Simulation summary

C6H10ClNPbS2 (P-1, #2) | vdW-DF3-opt1 (remark: doubtful) | hole conductivity effective mass (directional harmonic mean) 2.846 m_0